Calculations on Ir3Ti2Y (space group P4/mmm) with DFT-r2SCAN yield an electric field gradient V_zz at Y of -12.8 ×10²¹ V/m², an yttrium electric field gradient (EFG) asymmetry parameter of 0.00, an electric field gradient V_zz at Ti of 1.70 ×10²¹ V/m², a titanium electric field gradient (EFG) asymmetry parameter of 0.00, a size of the Ti NMR quadrupolar coupling C_Q of 10.1 MHz and a max. NQR freq. (Ti) of 2.17 MHz. With r²SCAN+rVV10, we obtain for ordered Rb0.5K0.5CdBr3 (space group C2/c) an average Bader volume of Rb of 26.5 Å^3, an average Bader volume of K of 22.1 Å^3, an average Bader volume of Cd of 19.8 Å^3 and an average Bader volume of Br of 39.4 Å^3.